## oxygen vacancy near the a-ZrO₂/a-Al₂O₃ interface, 5.4 Å deep in the a-ZrO₂ layer measured from interface 1, bonded to 3 Zr
TASK results
remark: one site in one model; a metastable level in HSE06; the same calculation in HSE06 missed its lab check
E(+1/0) − EV, with EV of amorphous ZrO₂: 3.67 eV